Simulation summary

interstitial B at the metastable form of the coincidence interface of C54 TiSi2(001) with N-terminated wurtzite AlN(000-1), 0.79 nm² per solute atom, 4:9 coincidence of surface unit cells, 0.1° in-plane rotation, strain in AlN of 2.5% and 1.9%, a-axis shortest and c-axis longest
functional: RPBE
remark: not checked against measurements; an idealized interface, with no sites tried inside the AlN; the clean interface may be only metastable
lowest segregation energy relative to an interstitial site in bulk TiSi2 (negative = favored): -1.01 eV